Calculated properties

Within ωB97X-D3(BJ), gaseous Co(CO)2(NO)(SMe2)⁺ (doublet, cation of: dicarbonyl(dimethyl sulfide)(nitrosyl)cobalt) is found to have a Hirshfeld spin population on the nitrosyl ligand of -0.79 and a Hirshfeld spin population on the dimethyl sulfide ligand of 0.06.